Compound, Symmetry, Theory, V/N [Å^3/atom]
Tl2HgSb2Te5, "R3m, rhombohedral", r2SCAN+rVV10, 33.9